Simulation summary

ordered Ta0.5Nb0.5Fe2Pt (space group P4/mmm, No. 123), FM; DFT-r2SCAN; mean density of states in a window of roughly ±0.4 eV centred on EF 0.596 states/eV per atom; spin polarization near EF -60.43 %; largest local magnetic moment (spin contribution) 2.185 Bohr magnetons
Nb2CoIrNi8 (space group P-4m2), +1.6% uniaxial strain along [100], other dimensions held; DFT-r2SCAN; mean density of states in a window of roughly ±0.4 eV centred on EF 0.758 states/eV per atom; spin polarization near EF -23.75 %; largest local magnetic moment (spin contribution) 1.845 Bohr magnetons
MnHg3Se4 (space group P-43m), spins ferromagnetic; WC; mean density of states in a window of roughly ±0.4 eV centred on EF 0.072 states/eV per atom; spin polarization near EF 77.33 %; largest local magnetic moment (spin contribution) 4.348 Bohr magnetons
LaFe4Al8 (space group I4/mmm), no spin; LAK; mean density of states in a window of roughly ±0.4 eV centred on EF 0.889 states/eV per atom
IrRhCoCu (space group P3m1, No. 156), AFM ↑↑↓↓; DFT-PBEsol; mean density of states in a window of roughly ±0.4 eV centred on EF 1.470 states/eV per atom; largest local magnetic moment (spin contribution) 1.370 Bohr magnetons
Li5MnPt6 (space group Immm, No. 71), FM; DFT-PBEsol; mean density of states in a window of roughly ±0.4 eV centred on EF 0.486 states/eV per atom; spin polarization near EF 22.62 %; largest local magnetic moment (spin contribution) 3.429 Bohr magnetons
Pt3Rh2Al (space group Cmmm, No. 65), at the lattice parameters of Pt3Cu2Al; DFT-r2SCAN; mean density of states in a window of roughly ±0.4 eV centred on EF 1.094 states/eV per atom; isotropic shear modulus μ (Hill approximation) 66.01 GPa; E_VRH 185.0 GPa; isotropic Poisson ratio (VRH) 0.401; longitudinal wave speed cL in a polycrystal 4.912 km s⁻¹; aggregate shear-wave velocity VS 1.995 km s⁻¹
GaAl2N2As (space group P3m1, No. 156), +1.5% equibiaxial strain in (10-10); DFT-r2SCAN; mean density of states in a window of roughly ±0.4 eV centred on EF 0.117 states/eV per atom; energy relative to the unstrained structure 4.371 meV per atom; average of the two in-plane principal stresses (tension taken as positive) 3.676 GPa
NiAg2Cu2Ir2 (space group P1, No. 1), Cm-ordered, unlike-pair fraction 82%; DFT-r2SCAN; mean density of states in a window of roughly ±0.4 eV centred on EF 1.066 states/eV per atom
FeSnPb (space group Ima2), spins ferromagnetic; DFT (LDA); mean density of states in a window of roughly ±0.4 eV centred on EF 0.803 states/eV per atom; spin polarization near EF -37.54 %; largest local magnetic moment (spin contribution) 2.353 Bohr magnetons
InHBrI (space group P3m1, No. 156); TASK; mean density of states in a window of roughly ±0.4 eV centred on EF 0.167 states/eV per atom
ordered Mg2PdGa0.5Al0.5 (space group P-62m, No. 189); DFT-r2SCAN (remark: doubtful: the k-mesh, or the interpolation on it, may be too coarse); mean density of states in a window of roughly ±0.4 eV centred on EF 0.270 states/eV per atom
ordered Hf0.75Ti0.25TaSi (space group Amm2, No. 38), uniaxial strain ∥ [010]: -3%; DFT-PBEsol; mean density of states in a window of roughly ±0.4 eV centred on EF 0.488 states/eV per atom; energy relative to the unstrained structure 18.41 meV per atom; uniaxial stress σ (positive in tension) -11.76 GPa
Ta7Co6 (space group R-3m), +1% biaxial strain in the (0001) plane, other dimensions held; DFT-r2SCAN; mean density of states in a window of roughly ±0.4 eV centred on EF 0.986 states/eV per atom; energy relative to the unstrained structure 4.717 meV per atom; average of the two in-plane principal stresses (tension taken as positive) 5.396 GPa
Be5Fe (space group F-43m, No. 216), FM; DFT-HSE06; mean density of states in a window of roughly ±0.4 eV centred on EF 0.212 states/eV per atom; spin polarization near EF -52.82 %; largest local magnetic moment (spin contribution) 2.431 Bohr magnetons
VAgCd2 (space group P4/mmm, No. 123); LAK; mean density of states in a window of roughly ±0.4 eV centred on EF 0.462 states/eV per atom; largest local magnetic moment (spin contribution) 2.873 Bohr magnetons
CaCu2O3 (space group Pmmn, No. 59), +0.5% equibiaxial strain in (001); DFT-PBEsol; mean density of states in a window of roughly ±0.4 eV centred on EF 0.284 states/eV per atom; energy relative to the unstrained structure 0.368 meV per atom; average of the two in-plane principal stresses (tension taken as positive) 0.899 GPa
Ge3Bi2Se6 (space group R3m), at 1 GPa; r²SCAN+rVV10; mean density of states in a window of roughly ±0.4 eV centred on EF 0.176 states/eV per atom
VW3S2Se6 (space group P-6m2); v2-sregTM; mean density of states in a window of roughly ±0.4 eV centred on EF 0.095 states/eV per atom; spin polarization near EF -24.41 %; largest local magnetic moment (spin contribution) 0.941 Bohr magnetons
CaNi2Pd2Pb6 (space group Amm2, No. 38); DFT-HSE06; mean density of states in a window of roughly ±0.4 eV centred on EF 0.431 states/eV per atom
Cu6Fe2SnS8 (space group P-4m2), +1.5% biaxial strain in the (001) plane; DFT-PBEsol (remark: not the ground state); mean density of states in a window of roughly ±0.4 eV centred on EF 0.464 states/eV per atom; spin polarization near EF 22.90 %; largest local magnetic moment (spin contribution) 2.138 Bohr magnetons; energy relative to the unstrained structure 2.523 meV per atom; average of the two in-plane principal stresses (tension taken as positive) 1.658 GPa
ordered Zr0.5Ti3.5AuAg (space group I4mm, No. 107); DFT-PBEsol; mean density of states in a window of roughly ±0.4 eV centred on EF 0.764 states/eV per atom
L10 PtV; DFT-PBEsol; mean density of states in a window of roughly ±0.4 eV centred on EF 0.826 states/eV per atom
V2Sn3Te10 (space group C2/m, No. 12); rVV10; mean density of states in a window of roughly ±0.4 eV centred on EF 0.771 states/eV per atom; spin polarization near EF 20.72 %; largest local magnetic moment (spin contribution) 1.290 Bohr magnetons
Sr3Rh7Cu2 (space group R-3m, No. 166), pressure: 10 GPa; DFT-r2SCAN; mean density of states in a window of roughly ±0.4 eV centred on EF 0.974 states/eV per atom
Ni9AuPb2 (space group P4/mmm); DFT-r2SCAN; mean density of states in a window of roughly ±0.4 eV centred on EF 1.003 states/eV per atom; spin polarization near EF -47.38 %; largest local magnetic moment (spin contribution) 0.686 Bohr magnetons
WN (tungsten mononitride) (space group Pnma, No. 62); DFT-PBEsol; mean density of states in a window of roughly ±0.4 eV centred on EF 0.394 states/eV per atom
C12H4At4Se2S4 (space group P-1, No. 2); r²SCAN+rVV10; mean density of states in a window of roughly ±0.4 eV centred on EF 0.225 states/eV per atom
Sr2W3O8 (space group C2/m); SCAN+rVV10 (remark: doubtful: a missing or small moment may come from starting with too little spin, or none); mean density of states in a window of roughly ±0.4 eV centred on EF 0.127 states/eV per atom
ordered Au2Sn0.5Ge0.5Sb (space group Imma, No. 74), Imma-ordered, unlike-pair fraction 62%; r²SCAN+SOC; mean density of states in a window of roughly ±0.4 eV centred on EF 0.412 states/eV per atom
ordered Cu2Al0.5In0.5S3 (space group Cm, No. 8), uniaxial strain ∥ [001]: -1%; r²SCAN+SOC; mean density of states in a window of roughly ±0.4 eV centred on EF 0.518 states/eV per atom
HfTi2PdNi3P4 (space group Pm); AM05; mean density of states in a window of roughly ±0.4 eV centred on EF 0.386 states/eV per atom